Ca2Ga2SiO6(OH)2 in I-42m was studied in r²SCAN, where its orientationally averaged static dielectric constant ε(0) equals 7.5, its average polar phonon energy equals 68 meV and its mean phonon frequency equals 69 meV.
Cu3VTe3Se in #160 (T/K = 300) was studied in r²SCAN, where its median mean free path Λ of thermal energy carriers equals 93 nm, its median group speed of heat-conducting phonon modes equals 1.7 km/s and its thermal-conductivity-weighted median phonon lifetime equals 48 ps.